formula; case; theory; remark; O 1s binding energy relative to the average for oxygen in the defect-free film [eV]
amorphous InGaZnO4 with a low mass density of 4.75 g cm⁻³; "O atom (neighbours Ga at 1.82 Å (which has 4 O), Zn at 1.92 Å (4 O), In at 2.14 Å (6 O); 3.97 Å from the defect) at interstitial H (charge -1; as H on metal; nearest metals Zn at 1.7 Å, In at 1.8 Å, Zn at 2.9 Å, In at 3.2 Å and Ga at 3.3 Å)"; HSE06 ΔSCF on r2SCAN geometries; "not checked against measurements; a learned potential made the glass; usually not the lowest form at this charge; without the cell's charged background, about 0.2 eV higher per unit of positive charge"; -0.63